DFT results

With r2SCAN meta-GGA, we obtain for ScMg3Ag2 [#26] a 400–700 nm absorption cross section per volume of a sphere in water in the small-particle limit of 17 μm²/μm³ and a 700–1350 nm absorption cross section per volume of a sphere in water in the small-particle limit of 3.7 μm²/μm³.
With r²SCAN+rVV10, we obtain for Cs3Ag2Br7 [#139] a 400–700 nm absorption cross section per volume of a sphere in water in the small-particle limit of 7.7 μm²/μm³ and a 700–1350 nm absorption cross section per volume of a sphere in water in the small-particle limit of 31 μm²/μm³.
With r2SCAN meta-GGA, we obtain for TiTa2P [#63] a 400–700 nm absorption cross section per volume of a sphere in water in the small-particle limit of 12 μm²/μm³ and a 700–1350 nm absorption cross section per volume of a sphere in water in the small-particle limit of 4.2 μm²/μm³.
Calculations on Ca5InGa2 [#140] with r2SCAN meta-GGA yield a 400–700 nm absorption cross section per volume of a sphere in water in the small-particle limit of 37 μm²/μm³ and a 700–1350 nm absorption cross section per volume of a sphere in water in the small-particle limit of 7.3 μm²/μm³.
With r2SCAN meta-GGA, we obtain for NbRu5Si4 [#123] a 400–700 nm absorption cross section per volume of a sphere in water in the small-particle limit of 9.9 μm²/μm³ and a 700–1350 nm absorption cross section per volume of a sphere in water in the small-particle limit of 8.8 μm²/μm³.
Calculations on NdPd2As2 [#139] with r2SCAN meta-GGA yield a 400–700 nm absorption cross section per volume of a sphere in water in the small-particle limit of 18 μm²/μm³ and a 700–1350 nm absorption cross section per volume of a sphere in water in the small-particle limit of 6.3 μm²/μm³.
With r2SCAN meta-GGA, we obtain for HfNiCuAl [#187] a 400–700 nm absorption cross section per volume of a sphere in water in the small-particle limit of 13 μm²/μm³ and a 700–1350 nm absorption cross section per volume of a sphere in water in the small-particle limit of 7.9 μm²/μm³.
With r2SCAN meta-GGA, we obtain for Pd2AgSe [#63] a 400–700 nm absorption cross section per volume of a sphere in water in the small-particle limit of 22 μm²/μm³ and a 700–1350 nm absorption cross section per volume of a sphere in water in the small-particle limit of 6.1 μm²/μm³.
With r2SCAN meta-GGA, we obtain for CaHfNi2Al4 [#38] a 400–700 nm absorption cross section per volume of a sphere in water in the small-particle limit of 16 μm²/μm³ and a 700–1350 nm absorption cross section per volume of a sphere in water in the small-particle limit of 5.2 μm²/μm³.
With r2SCAN meta-GGA, we obtain for Ca2Rh5ZnSi2 [#127] a 400–700 nm absorption cross section per volume of a sphere in water in the small-particle limit of 20 μm²/μm³ and a 700–1350 nm absorption cross section per volume of a sphere in water in the small-particle limit of 6.2 μm²/μm³.
With r2SCAN meta-GGA, we obtain for Mg2AgAu5 [#139] a 400–700 nm absorption cross section per volume of a sphere in water in the small-particle limit of 26 μm²/μm³ and a 700–1350 nm absorption cross section per volume of a sphere in water in the small-particle limit of 1.4 μm²/μm³.
With r2SCAN meta-GGA, we obtain for LaYCo4P4 [#123] a 400–700 nm absorption cross section per volume of a sphere in water in the small-particle limit of 18 μm²/μm³ and a 700–1350 nm absorption cross section per volume of a sphere in water in the small-particle limit of 7.7 μm²/μm³.
With r2SCAN meta-GGA, we obtain for CaMg2Au2Ga2 [#166] a 400–700 nm absorption cross section per volume of a sphere in water in the small-particle limit of 28 μm²/μm³ and a 700–1350 nm absorption cross section per volume of a sphere in water in the small-particle limit of 5.3 μm²/μm³.
With r2SCAN meta-GGA, we obtain for Ti5NbRh6 [#71] a 400–700 nm absorption cross section per volume of a sphere in water in the small-particle limit of 11 μm²/μm³ and a 700–1350 nm absorption cross section per volume of a sphere in water in the small-particle limit of 3.3 μm²/μm³.
Calculations on CaScZn4 [Pmmm] with r2SCAN meta-GGA yield a 400–700 nm absorption cross section per volume of a sphere in water in the small-particle limit of 26 μm²/μm³ and a 700–1350 nm absorption cross section per volume of a sphere in water in the small-particle limit of 5.5 μm²/μm³.
Calculations on ScMnC2 [#194] with r2SCAN meta-GGA yield a 400–700 nm absorption cross section per volume of a sphere in water in the small-particle limit of 13 μm²/μm³ and a 700–1350 nm absorption cross section per volume of a sphere in water in the small-particle limit of 5.2 μm²/μm³.
Calculations on Ti5Ru6Zn [#71] with r2SCAN meta-GGA yield a 400–700 nm absorption cross section per volume of a sphere in water in the small-particle limit of 6.8 μm²/μm³ and a 700–1350 nm absorption cross section per volume of a sphere in water in the small-particle limit of 3.5 μm²/μm³.
Calculations on Zr6CuAl2 [#189] with r2SCAN meta-GGA yield a 400–700 nm absorption cross section per volume of a sphere in water in the small-particle limit of 16 μm²/μm³ and a 700–1350 nm absorption cross section per volume of a sphere in water in the small-particle limit of 5.0 μm²/μm³.
Calculations on MgIn4Bi2 [#65] with r²SCAN+rVV10 yield a 400–700 nm absorption cross section per volume of a sphere in water in the small-particle limit of 13 μm²/μm³ and a 700–1350 nm absorption cross section per volume of a sphere in water in the small-particle limit of 2.3 μm²/μm³.
Calculations on Y2PtAu [#11] with r2SCAN meta-GGA yield a 400–700 nm absorption cross section per volume of a sphere in water in the small-particle limit of 25 μm²/μm³ and a 700–1350 nm absorption cross section per volume of a sphere in water in the small-particle limit of 5.8 μm²/μm³.
With r2SCAN meta-GGA, we obtain for ZrPd7Al2 [#139] a 400–700 nm absorption cross section per volume of a sphere in water in the small-particle limit of 12 μm²/μm³ and a 700–1350 nm absorption cross section per volume of a sphere in water in the small-particle limit of 3.1 μm²/μm³.
With r2SCAN meta-GGA, we obtain for Co4ZnGe6 [#121] a 400–700 nm absorption cross section per volume of a sphere in water in the small-particle limit of 8.8 μm²/μm³ and a 700–1350 nm absorption cross section per volume of a sphere in water in the small-particle limit of 4.9 μm²/μm³.
With r2SCAN meta-GGA, we obtain for TiTaMnFe [P4mm] a 400–700 nm absorption cross section per volume of a sphere in water in the small-particle limit of 6.9 μm²/μm³ and a 700–1350 nm absorption cross section per volume of a sphere in water in the small-particle limit of 3.1 μm²/μm³.
With r2SCAN meta-GGA, we obtain for Pd4Ag3Zn2 [#12] a 400–700 nm absorption cross section per volume of a sphere in water in the small-particle limit of 23 μm²/μm³ and a 700–1350 nm absorption cross section per volume of a sphere in water in the small-particle limit of 5.7 μm²/μm³.